Q: What does r2SCAN+rVV10 give for a surface O atom (bonded to H and Si, and to Hf of the adsorbate; level with the adsorbate-free surface's top heavy atom) beside reacted Hf(OiPr)4 (turned into C12H29HfO4 (with H from the slab, on O)) on α-cristobalite SiO2(101) with 4.9 single silanols per nm² (coverage 0.61 per nm²) (remark: other products may be lower)?
A: The length of the O–H bond is 0.97 Å, the length of the O–Si bond is 1.65 Å and the O–Hf bond length to the adsorbate is 2.46 Å.